According to a mean-field microkinetic model on r²SCAN+rVV10//rev-vdW-DF2 (worse than guessing on published processes), thermal ALD of Rh on Rh(111) using CpRh(butadiene) followed by O₃ (doses: 10 Pa for 2 s then 100 Pa for 10 s, with 5 s purges) (remark: this model missed its lab check; the precursor already loosens a ligand as it lands; the model has no sink for the precursor's carbon, so any that stays limits growth; the slab's lower magnetic state isn't used; no growth of Rh, with solid RhO2 favoured; that may be false, as this functional puts deposition too far uphill) has a net growth per cycle of rhodium at a deposition temperature of 100 °C of 0.00 atoms/nm².